DFT results

1. Mg4IrAuIn2 in P-6m2: r²SCAN ρ_calc 7.427 g/cm^3, average nearest-neighbor distance 2.718 Å, lattice parameter a 4.643 Å, lattice constant c 8.576 Å, avg. NN distance at the Au site (11 neighbors) 2.953 Å
2. tetragonal RhMnBaP2 in I-4m2, #119: HSE cell volume per atom 18.8 Å³/atom
3. rhombohedral Ni3IrLu2 in R-3m, #166: HSE (remark: without LO-TO splitting) highest phonon wavenumber at q = 0 (without LO–TO splitting) 283 cm-1
4. monoclinic HfCu2Ba2Se5 in C2/m, #12: GGA-PBEsol Debye temperature from elastic wave velocities 230.7 K
5. tetragonal Al2GaFe3 in P4/mmm, #123, ε_biax = -2.4% in the (001) plane: r²SCAN (remark: doubtful: it relaxed to a cell whose proportions differ from the given one's by over 8%; without LO-TO splitting) highest phonon wavenumber at q = 0 (without LO–TO splitting) 382 cm-1
6. WRu2Cu in Fm-3m: r²SCAN+rVV10 cell volume per atom 13.6 Å³/atom
7. rhombohedral ordered In0.6Ga0.4P in R3m, #160: GGA-PBEsol transverse sound velocity vt of the polycrystalline aggregate 2.877 km s⁻¹, Debye temperature from elastic wave velocities 334.2 K
8. orthorhombic Ga5NiCoLa in Imm2, #44: HSE calculated band gap Eg 0.00 eV
9. MgTlO6I in P312: GGA-PBEsol lowest optical-branch frequency at the BZ center (negative for an imaginary mode) 91.67 cm-1
10. monoclinic HgCd2MgS4 in Pm, #6, uniaxial strain ∥ [001]: -1.2%: GGA-PBEsol calculated smallest direct gap 1.060 eV
11. La2YCd3 in P-3m1: PET-MAD-S 1.6 (machine-learned potential) E_form -0.37 eV/atom
12. tetragonal Ni2BaP2 in I4/mmm, #139, at p = 3 GPa: GGA-PBEsol cell volume per atom 17.1 Å³/atom
13. tetragonal CoZr2 in I4/mmm, #139: r²SCAN+SOC density of states within about 0.2 eV of the Fermi energy 0.739 states/eV per atom, max. atomic spin moment ms 1.578 Bohr magnetons, maximum magnitude of the site-projected orbital moment 0.050 Bohr magnetons
14. monoclinic Sn3Pb7 in C2/m, #12, ε_biax = -2% in the (001) plane: GGA-PBEsol cell volume per atom 28.6 Å³/atom
15. tetragonal Cd2GeSe4 in I-42m, #121, ε_biax = +0.8% in the (001) plane: HSE calculated band gap Eg 2.29 eV
16. PdIn in P6/mmm: DFT-LDA density of states within about 0.2 eV of the Fermi energy 0.392 states/eV per atom, ΔE relative to P213 41.39 meV/atom
17. rhombohedral IrBa in R-3m, #166, at p = 8 GPa: AM05 (remark: doubtful) magnetic moment 0.00 Bohr magnetons per atom
18. tetragonal Ru4ZrSi3 in P4/mmm, #123: TM density of states within about 0.2 eV of the Fermi energy 0.192 states/eV per atom
19. rhombohedral RaAsH in R3m, #160: DSH calculated band gap Eg 1.98 eV
20. tetragonal YLaO2H2 in P-4m2, #115, 1:1 superlattice: GGA-PBEsol harmonic mean of the directional hole effective masses 1.523 m_e, isotropic shear modulus μ (Hill approximation) 66.07 GPa, Hill-averaged Young's modulus 167.8 GPa, Hill-averaged Poisson ratio 0.270, vL (polycrystal) 6.207 km s⁻¹, transverse sound velocity vt of the polycrystalline aggregate 3.486 km s⁻¹
21. monoclinic nickel phosphorus triselenide in C2/m, #12, (001) biaxial strain, ε∥ = +3.6%, ε⊥ = 0: r²SCAN+rVV10 (remark: not the ground state) max. atomic spin moment ms 1.395 Bohr magnetons, energy relative to the unstrained structure 26.41 meV/atom, average in-plane stress (σxx + σyy)/2 (tensile > 0) 5.033 GPa
22. Lu2ZnC in P63/mmc: PET-OMat-S (machine-learned potential) E_form -0.34 eV/atom
23. monoclinic Cd2Li2Na2Se3S in C2, #5: HSE calculated smallest direct gap 1.956 eV
24. half-Heusler IrHfAs: r²SCAN cell volume per atom 18.9 Å³/atom
25. BaCu in R-3m: r²SCAN density of states within about 0.2 eV of the Fermi energy 0.660 states/eV per atom, ħω_p,c 2.638 eV, orientation-averaged ρλ product 37.06 10⁻¹⁶ Ω m², resistivity–mean free path product in the basal plane 38.31 10⁻¹⁶ Ω m², (ρλ)_c 34.77 10⁻¹⁶ Ω m²
26. TaNbN2 in P31m: vdW-DF-cx calculated band gap Eg 0.00 eV
27. monoclinic ScYGe2O7 in C2, #5, ε_biax = -0.8% in the (001) plane: MACE-MPA-0 (machine-learned potential) cell volume per atom 13.4 Å³/atom
28. Ag2TiCrS4 in P2/m: mBEEF (remark: doubtful) E_form -0.84 eV/atom
29. cubic Au3SbSe4 in P-43m, #215: PET-MAD-S 1.6 (machine-learned potential) E_form 0.17 eV/atom
30. monoclinic Al2Zn4Cd in C2/m, #12: HSE (remark: doubtful) density of states within about 0.2 eV of the Fermi energy 0.290 states/eV per atom
31. orthorhombic In2Ir3CoZr2 in C222, #21, ε_biax = +1% in the (010) plane: HSEsol density of states within about 0.2 eV of the Fermi energy 0.199 states/eV per atom, energy relative to the unstrained structure 3.047 meV/atom, average in-plane stress (σxx + σyy)/2 (tensile > 0) 3.002 GPa
32. tetragonal NbAlMg2O6 in I4/m, #87: GGA-PBEsol E_form -2.65 eV/atom